a-Ti0.7Nb0.3O1.84N0.2/GaN interface
functional: r²SCAN with hybrid band edges
remark: a learned potential made the glass; this method failed a lab check: barrier for electrons
electron barrier: 0.536 eV